Task: estimate the r2SCAN with HSE06 band edges result for interstitial Cu in P2O5 (Fdd2) (in the growth that favours it most).
Answer: formation energy in the +3 charge state with the Fermi level at the valence band maximum -3.57 eV, formation energy in the +2 charge state with the Fermi level at the valence band maximum -4.49 eV, formation energy in the +1 charge state with the Fermi level at the valence band maximum -2.36 eV, formation energy in the 0 charge state with the Fermi level at the valence band maximum 3.29 eV and formation energy in the -1 charge state with the Fermi level at the valence band maximum 7.75 eV

Q: What does DFT (r2SCAN) give for the (001) surface plane of Ti-Pd-Zn compound Ti8PdZn3 (P4/mmm) (outermost layer Ti, subsurface Ti and Pd)?
A: The work function is 3.66 eV.

Task: estimate the DFT (r2SCAN) result for the (100) surface of BaCaV2O7 (Pnma) (ending in O over Ba).
Answer: E − E_VBM of occupied surface states 0.64 eV and direction-averaged surface stress (tensile positive) 0.6 N/m

Task: estimate the r2SCAN+rVV10 result for the (010) surface of Sr3Pd4Bi4 (Immm) (ending in Sr3Pd4Bi4 over Sr3Pd4Bi4).
Answer: work function 3.79 eV

Q: What does DFT (r2SCAN) give for the (010) surface plane of Ho3Ru2Ge3 (holmium ruthenium germanide) (Cmcm) (outermost layer 2 Ho, subsurface 2 Ge)?
A: The Δz of surface Ho (positive away from the slab center) is -0.21 Å.

Task: estimate the r2SCAN+rVV10 result for the (010) surface plane of Ba2Cu2HfSe5 (barium copper hafnium selenide) (C2/m) (outermost layer Ba2Cu2HfSe5, subsurface Ba2Cu2HfSe5).
Answer: direction-averaged surface stress (tensile positive) 0.2 N/m

Task: estimate the DFT (r2SCAN) result for the neutral point defect V_B in danburite (CaSi2B2O8) (μ_B at the B-rich limit).
Answer: defect formation energy (no ionic relaxation) 12.45 eV and change in total magnetic moment 1 Bohr magnetons

Task: estimate the hybrid DFT (HSE06) result for the C_Si–Ga_Si complex in zinc-blende Si0.5Ge0.5 (compositionally ordered alloy) (remark: C_Si–Ga_Si(-1) can rearrange into a lower defect; C_Si(0) can rearrange into a lower defect).
Answer: pairing energy (energy released on pairing) for C_Si^{0} + Ga_Si^{-} ⇌ (C_Si–Ga_Si)^{-} 0.04 eV

Q: What does DFT (r2SCAN) give for the (111) surface plane of titanium (Fmmm) (outermost layer Ti, subsurface Ti)?
A: The Δz of surface Ti (positive away from the slab center) is -0.12 Å.

Task: estimate the DD-RSH-CAM result for the point defect Li_Ca in calcium indium sulfide (Cccm) (remark: further charges may be stable).
Answer: (0/-) level relative to the valence band maximum 0.56 eV and (0/-) level's depth below the conduction band minimum 3.03 eV

Task: estimate the hybrid DFT (HSE06) result for the point defect Cu_i in 2H-silicon.
Answer: (+/0) level relative to the valence band maximum 0.76 eV and (+/0) level's depth below the conduction band minimum 0.21 eV
When Si (Fd-3m) is measured, the defect level below the conduction band is 0.15 eV (for Cu, donor, interstitial Cu).

Q: What does r2SCAN+rVV10 with HSE06 band edges give for the point defect V_Rb in RbSbS2 (P-1) (2i, frac. coords. 0.21 0.89 0.08, growth conditions minimizing the defect's E_form)?
A: The formation energy in the +1 charge state with the Fermi level at the valence band maximum is 0.18 eV and the formation energy in the -1 charge state with the Fermi level at the valence band maximum is 1.66 eV.

Task: estimate the r2SCAN with HSE06 band edges result for the point defect v_V in V2Te2O9 (P2_1/c) (at (0.29, 0.54, 0.26), Wyckoff 4e, for the growth condition that minimizes the defect's E_f).
Answer: formation energy in the -5 charge state with the Fermi level at the valence band maximum 15.55 eV

Task: estimate the r2SCAN with HSE06 band edges result for the point defect Al_Ga in ordered Ga0.5Al0.5P (I-42d) (defect formation energy minimized over growth conditions).
Answer: formation energy in the 0 charge state with the Fermi level at the valence band maximum -0.02 eV

Q: What does hybrid DFT (HSE06) give for the (010) surface of LiLa2OsO6 (P21/c) (ending in O over O, from the bulk band edges)?
A: The E_vac − E_CBM is 3.47 eV.

Task: estimate the RPA+ on r2SCAN's orbitals result for the neutral point defect V_O (on the site with bonds of Zn 1.98, In 2.15, In 2.17, In 2.17 Å) in ordered crystalline IGZO (net charge 0) (remark: this method missed its lab check).
Answer: E_f (μ = 1/2 E(O2), free molecule) 4.62 eV

Q: What does DFT (r2SCAN) give for a dilute Si solute in RuIr3O8 (ruthenium iridium oxide) (Immm) (remark: it replaces Ru)?
A: The ΔH_sol at saturation is 1.46 eV and the volume difference relative to the pure host is -8.0 Å³ per solute atom.

Q: What does DFT (r2SCAN) give for MoSi2-type ZnTi2?
A: The formation enthalpy is -0.18 eV per atom.

Task: estimate the r2SCAN+rVV10 result for Rh2TeSeBr2 (Cm).
Answer: area-normalized exfoliation energy 18.6 meV/Å^2, exfoliation energy 75 meV per atom, exfoliation energy from a more stable stacking 19.1 meV/Å^2, ΔV_vac across the monolayer 0.59 eV and out-of-plane distance between a layer's outermost nuclei 2.97 Å

Task: estimate the r2SCAN with HSE06 band edges result for Sr on Cs's site in CsLiCN2 (P2/c) (in the growth that favours it most).
Answer: formation energy ΔEf with the Fermi level at the center of the bandgap 0.70 eV

Q: What does r2SCAN with HSE06 band edges give for the point defect Sc_Mg in La3MgAlS7 (lanthanum magnesium aluminum sulfide) (P6_3) (defect formation energy minimized over growth conditions)?
A: The formation energy ΔEf with the Fermi level at the center of the bandgap is -0.54 eV.

Q: What does r2SCAN with HSE06 band edges give for the point defect Cl_O in Mg2Li2P3O9N (P2_13) (on the 12b lattice site at 0.01, 0.89, 0.21)?
A: The (+/-) level relative to the valence band maximum is 4.39 eV and the (+/-) level's depth below the conduction band minimum is 3.07 eV.

Task: estimate the hybrid DFT (HSE06) result for the point defect Ba_Zr in NZP-type BaZr4P6O24 (6c site (0, 0, 0.15)) (remark: further charges may be stable).
Answer: (-/2-) level relative to the valence band maximum 1.41 eV and (-/2-) level's depth below the conduction band minimum 5.02 eV

Task: estimate the r2SCAN+U result for the (110) surface of Sr3Ti2VO9 (C2/m) (ending in half a plane of O over SrTiO, from the bulk band edges).
Answer: ionisation energy 5.46 eV